DFT results

LaCm2N3 [C2/m] / r2SCAN meta-GGA / lanthanum 5d density of states at the Fermi energy per eV per lanthanum atom 0.039 / lanthanum 4f density of states at the Fermi energy per eV per lanthanum atom 0.020 / Cm 6d PDOS at EF (states/eV/Cm atom) 0.030 / Cm 5f PDOS at EF (states/eV/Cm atom) 0.037 / nitrogen 2p density of states at the Fermi energy per eV per nitrogen atom 0.071
TiGa₂Al [I4/mmm, tetragonal] / r2SCAN meta-GGA / titanium 3d density of states at the Fermi energy per eV per titanium atom 1.00 / gallium 4s density of states at the Fermi energy per eV per gallium atom 0.011 / gallium 4p density of states at the Fermi energy per eV per gallium atom 0.13 / aluminum 3p density of states at the Fermi energy per eV per aluminum atom 0.089
Hf₄Zn₂Al₅ [P2/m, monoclinic] / r2SCAN meta-GGA / hafnium 5d density of states at the Fermi energy per eV per hafnium atom 0.77 / zinc 3d density of states at the Fermi energy per eV per zinc atom 0.021 / aluminum 3p density of states at the Fermi energy per eV per aluminum atom 0.18
Ca2Pt5P2 [P4/mmm] / r2SCAN meta-GGA / calcium 3d density of states at the Fermi energy per eV per calcium atom 0.11 / platinum 5d density of states at the Fermi energy per eV per platinum atom 0.27 / phosphorus 3p density of states at the Fermi energy per eV per phosphorus atom 0.23
Mn₃Ga [Fm3̄m, cubic] / r2SCAN meta-GGA / manganese 3d density of states at the Fermi energy per eV per manganese atom 0.57 / gallium 4s density of states at the Fermi energy per eV per gallium atom 0.023 / gallium 4p density of states at the Fermi energy per eV per gallium atom 0.26
ScTiAu₆ [Pmm2, orthorhombic] / r2SCAN meta-GGA / scandium 3d density of states at the Fermi energy per eV per scandium atom 0.45 / titanium 3d density of states at the Fermi energy per eV per titanium atom 0.98 / gold 5d density of states at the Fermi energy per eV per gold atom 0.058
La₂Ir₃PtGa₄ [P4̄m2, tetragonal] / r2SCAN meta-GGA / lanthanum 5d density of states at the Fermi energy per eV per lanthanum atom 0.60 / lanthanum 4f density of states at the Fermi energy per eV per lanthanum atom 0.095 / iridium 5d density of states at the Fermi energy per eV per iridium atom 0.44 / platinum 5d density of states at the Fermi energy per eV per platinum atom 0.12 / gallium 4s density of states at the Fermi energy per eV per gallium atom 0.065 / gallium 4p density of states at the Fermi energy per eV per gallium atom 0.39
CaLa₄S₅ [I4/m, tetragonal] / r2SCAN+rVV10 / calcium 3d density of states at the Fermi energy per eV per calcium atom 0.24 / lanthanum 5d density of states at the Fermi energy per eV per lanthanum atom 0.74 / lanthanum 4f density of states at the Fermi energy per eV per lanthanum atom 0.16 / sulfur 3p density of states at the Fermi energy per eV per sulfur atom 0.053
ThRh2Ge2 [I4/mmm] / r2SCAN meta-GGA / thorium 6d density of states at the Fermi energy per eV per thorium atom 0.75 / thorium 5f density of states at the Fermi energy per eV per thorium atom 0.26 / rhodium 4d density of states at the Fermi energy per eV per rhodium atom 0.76 / germanium 4s density of states at the Fermi energy per eV per germanium atom 0.019 / germanium 4p density of states at the Fermi energy per eV per germanium atom 0.27
VAgZn₂ [P4/mmm, tetragonal] / r2SCAN meta-GGA / vanadium 3d density of states at the Fermi energy per eV per vanadium atom 0.63 / silver 4d density of states at the Fermi energy per eV per silver atom 0.026 / zinc 3d density of states at the Fermi energy per eV per zinc atom 0.006
Y3Mg3AgGa2 [P-62m] / r2SCAN meta-GGA / yttrium 4d density of states at the Fermi energy per eV per yttrium atom 0.66 / silver 4d density of states at the Fermi energy per eV per silver atom 0.023 / gallium 4s density of states at the Fermi energy per eV per gallium atom 0.009 / gallium 4p density of states at the Fermi energy per eV per gallium atom 0.38
DyPtGa [Pnma, orthorhombic] / r2SCAN meta-GGA / dysprosium 5d density of states at the Fermi energy per eV per dysprosium atom 0.54 / platinum 5d density of states at the Fermi energy per eV per platinum atom 0.20 / gallium 4s density of states at the Fermi energy per eV per gallium atom 0.043 / gallium 4p density of states at the Fermi energy per eV per gallium atom 0.54
RhRuS₄ [P2₁/c, monoclinic] / r2SCAN meta-GGA / rhodium 4d density of states at the Fermi energy per eV per rhodium atom 0.69 / ruthenium 4d density of states at the Fermi energy per eV per ruthenium atom 0.24 / sulfur 3p density of states at the Fermi energy per eV per sulfur atom 0.19
CaZnAl₃ [I4̄m2, tetragonal] / r2SCAN meta-GGA / calcium 3d density of states at the Fermi energy per eV per calcium atom 0.23 / zinc 3d density of states at the Fermi energy per eV per zinc atom 0.008 / aluminum 3p density of states at the Fermi energy per eV per aluminum atom 0.18
In₂HfS₃ [P2₁/m, monoclinic] / r2SCAN+rVV10 / indium 5s density of states at the Fermi energy per eV per indium atom 0.013 / indium 5p density of states at the Fermi energy per eV per indium atom 0.024 / hafnium 5d density of states at the Fermi energy per eV per hafnium atom 0.010 / sulfur 3p density of states at the Fermi energy per eV per sulfur atom 0.006
Ag₄SeF₂ [Fdd2, orthorhombic] / r2SCAN meta-GGA / silver 4d density of states at the Fermi energy per eV per silver atom 0.006 / selenium 4p density of states at the Fermi energy per eV per selenium atom 0.032 / fluorine 2p density of states at the Fermi energy per eV per fluorine atom 0.002
CaLaGa [P6₃/mmc, hexagonal] / r2SCAN meta-GGA / calcium 3d density of states at the Fermi energy per eV per calcium atom 0.052 / lanthanum 5d density of states at the Fermi energy per eV per lanthanum atom 0.15 / lanthanum 4f density of states at the Fermi energy per eV per lanthanum atom 0.019 / gallium 4s density of states at the Fermi energy per eV per gallium atom 0.003 / gallium 4p density of states at the Fermi energy per eV per gallium atom 0.086
SrCa₂PdPt₈ [R3̄m, rhombohedral] / r2SCAN meta-GGA / strontium 4d density of states at the Fermi energy per eV per strontium atom 0.17 / calcium 3d density of states at the Fermi energy per eV per calcium atom 0.093 / palladium 4d density of states at the Fermi energy per eV per palladium atom 0.40 / platinum 5d density of states at the Fermi energy per eV per platinum atom 0.66
DyAuSn [P63mc] / r2SCAN meta-GGA / dysprosium 5d density of states at the Fermi energy per eV per dysprosium atom 0.21 / gold 5d density of states at the Fermi energy per eV per gold atom 0.034 / tin 5s density of states at the Fermi energy per eV per tin atom 0.004 / tin 5p density of states at the Fermi energy per eV per tin atom 0.068
Lu₅Pb₃ [P6₃/mcm, hexagonal] / r2SCAN meta-GGA / lutetium 5d density of states at the Fermi energy per eV per lutetium atom 0.68 / lutetium 4f density of states at the Fermi energy per eV per lutetium atom 0.001 / lead 6s density of states at the Fermi energy per eV per lead atom 0.008 / lead 6p density of states at the Fermi energy per eV per lead atom 0.075
LaYGaSn [Amm2, orthorhombic] / r2SCAN meta-GGA / tin 5p density of states at the Fermi energy per eV per tin atom 0.12
ordered SrAg₃Ga₀.₅Al₀.₅ [C2/m, monoclinic] / r2SCAN meta-GGA / strontium 4d density of states at the Fermi energy per eV per strontium atom 0.40 / silver 4d density of states at the Fermi energy per eV per silver atom 0.039 / gallium 4s density of states at the Fermi energy per eV per gallium atom 0.038 / gallium 4p density of states at the Fermi energy per eV per gallium atom 0.58 / aluminum 3p density of states at the Fermi energy per eV per aluminum atom 0.59
Sr₂PdAu₇ [P4̄m2, tetragonal] / r2SCAN meta-GGA / strontium 4d density of states at the Fermi energy per eV per strontium atom 0.18 / palladium 4d density of states at the Fermi energy per eV per palladium atom 0.16 / gold 5d density of states at the Fermi energy per eV per gold atom 0.050
Sr₄Mg₆F₁₉ [I23, cubic] / r2SCAN meta-GGA / strontium 4d density of states at the Fermi energy per eV per strontium atom 0.083 / fluorine 2p density of states at the Fermi energy per eV per fluorine atom 0.005